r2SCAN gives Mg5NiPt6 [Immm] a Ni 3d projected DOS at the Fermi level (states/eV per Ni atom) of 1.11 and a Pt 5d projected DOS at the Fermi level (states/eV per Pt atom) of 0.22. r2SCAN predicts that Y5NiAg4 [P4/mmm] has an Y–Ni nearest-neighbor distance of 2.98 angstrom and an Y–Ag nearest-neighbor distance of 3.12 angstrom. r2SCAN gives MgIrGa4 [C2/m] a principal component of the electric field gradient at the magnesium site of -0.57 ×10²¹ V/m², an EFG asymmetry (Mg) of 0.21, a magnitude of the Mg quadrupole coupling constant of 2.73 MHz and a highest ν$_{NQR}$(Mg) of 0.813 MHz. r2SCAN predicts that Ru [Fmm2] has an average Bader volume per Ru atom of 13.7 Å³. r2SCAN gives AgAs$_{2}$Pd$_{8}$ [#12] an average volume per atom of 16.0 Å3/atom. r2SCAN gives Mg$_{5}$Sn$_{6}$ [#71] a Sn 5s projected DOS at the Fermi level (states/eV per Sn atom) of 0.068 and a Sn 5p projected DOS at the Fermi level (states/eV per Sn atom) of 0.44. r2SCAN+rVV10 predicts that Cs2RbInAs2 [Ibam] has a n(In 5p) per atom summed over filled states of 1.8, a n(As 4s) per atom summed over filled states of 1.7, a mean energy of the filled arsenic 4s states measured from the valence band edge of -9.38 eV, a n(As 4p) per atom summed over filled states of 4.3 and a mean energy of the filled arsenic 4p states measured from the valence band edge of -1.09 eV. r2SCAN+U predicts that Ba3CeFe2O8 [P-3m1] has a n(Fe 3d) per atom summed over filled states of 5.7, a mean energy of the filled iron 3d states measured from the valence band edge of -4.83 eV, a n(O 2p) per atom summed over filled states of 5.1 and a mean energy of the filled oxygen 2p states measured from the valence band edge of -2.06 eV. r2SCAN+U gives CaNiO$_{8}$Os$_{2}$ [#65] an average Bader charge of Ca of 1.61 e, an average Bader charge of Ni of 1.42 e, an average Bader charge of Os of 2.52 e and an average Bader charge of O of -1.01 e. r2SCAN predicts that CoMn2S4 [Fd-3m] has an ε″ (interband, 0.5 eV) of 23, an ε″ (interband, 0.75 eV) of 15, an ε″ (interband, 1 eV) of 25, an ε″ (interband, 1.25 eV) of 10, an ε″ (interband, 1.5 eV) of 7.2 and an ε″ (interband, 2 eV) of 6.0. r2SCAN+rVV10 gives Cl2FHRb4 [P2/m] a n(Rb 4p) per atom summed over filled states of 6.0, a mean energy of the filled rubidium 4p states measured from the valence band edge of -10.08 eV, a n(H 1s) per atom summed over filled states of 1.6, a mean energy of the filled hydrogen 1s states measured from the valence band edge of -0.15 eV, a n(Cl 3p) per atom summed over filled states of 5.8 and a mean energy of the filled chlorine 3p states measured from the valence band edge of -2.22 eV. r2SCAN predicts that La$_{3}$N$_{4}$Ta [#31] has an average Bader volume per La atom of 24.2 Å³, an average Bader volume per Ta atom of 13.0 Å³ and an average Bader volume per N atom of 17.4 Å³. r2SCAN+rVV10 predicts that Rb2CuCl3 [Pnma] has a C11 of 41.9 GPa, a C12 of 10.3 GPa, a C13 of 16.7 GPa, a C22 of 36.8 GPa, a C23 of 21.1 GPa and a C33 of 40.3 GPa. HSE06 predicts that ordered Cd$_{0.5}$Zn$_{0.5}$O [#156] has a calculated electronic band gap of 1.26 eV. r2SCAN predicts that Ge$_{3}$La$_{2}$PRu$_{4}$ [#99] has a ρλ along the worst axis of 23.8 ×10⁻¹⁶ Ω m². r2SCAN gives Ga$_{2}$HfSc [#38] an average volume per atom of 19.1 Å3/atom. r2SCAN+rVV10 gives C$_{15}$H$_{11}$FO [#2] an electron DOS effective mass of 9.2 m_0, a N$_{c}$ at room temperature of 7e+20 per cm³, an energy separation between the two lowest conduction bands of 0.33 eV, an effective hole mass of 7.3 m_0, an effective hole mass for density of states calculations of 7.7 m_0 and an effective density of states in the valence band at room temperature of 5.4e+20 per cm³. r2SCAN predicts that Ca$_{2}$EuO$_{6}$Ta [#7] has a magnetic moment at the Eu site of 5.95 μ_B. HSE06 gives Ba$_{2}$Cu$_{3}$O$_{7}$PbY [#8] a calculated minimum direct band gap of 2.34 eV and a calculated E$_{g}$ (with SOC) of 2.04 eV. r2SCAN gives Co$_{3}$Fe$_{2}$Mn [#123] a modulus of rigidity of 126 GPa, a modulus of elasticity of 315 GPa, a Poisson coefficient of 0.25, a density ρ of 8.25 g/cc, a bulk modulus (K) of 207 GPa and an A^U of 0.35. r2SCAN gives AsFe$_{2}$S$_{3}$ [#6] a Fe 3d projected DOS at the Fermi level (states/eV per Fe atom) of 0.10, an As 4s projected DOS at the Fermi level (states/eV per As atom) of 0.001, an As 4p projected DOS at the Fermi level (states/eV per As atom) of 0.064 and a S 3p projected DOS at the Fermi level (states/eV per S atom) of 0.050. r2SCAN predicts that Ag$_{2}$Au$_{7}$Ge$_{2}$ [#71] has a volume-normalized absorption cross section of a small nanosphere in water (400–700 nm) of 20 μm²/μm³ and a volume-normalized absorption cross section of a small nanosphere in water (700–1350 nm) of 3.0 μm²/μm³. r2SCAN gives Rh$_{2}$RuSc$_{4}$ [#166] a real permittivity ε′ at 633 nm of -3.6 and an imaginary part of the dielectric function at 633 nm of 13. r2SCAN gives ordered Ba$_{0.5}$Ca$_{0.5}$RuGe [#99] a wavelength of the dip in reflectivity of 420 nm and a reflectance R(λ$_{dip}$) of 35 %.